When BaCuO6I in P312 is calculated with PBEsol+DMFT, the maximum PM-phase persistent d-shell moment is 1.590 Bohr magnetons and the largest instantaneous d-shell moment m_inst is 1.678 Bohr magnetons.

We ran DFT-PBEsol on monoclinic Mg₂TaN₃(010) in C2/m, #12 (13.9 Å thick layer) and found that its electron affinity χ is 4.35 eV.